DFT results

TiTa2C3 (space group Immm), (001) surface
functional: r²SCAN
surface energy per unit area: 1.79 J m-2

rhombohedral Rb<sub>7</sub>Ga(BF<sub>4</sub>)Br<sub>7</sub> (space group R3m, no. 160)
functional: r2SCAN+rVV10
mass density: 3.43 g/cm³
decomposition energy (negative if stable): 49 meV atom⁻¹
atomisation energy per atom: 3.65 eV per atom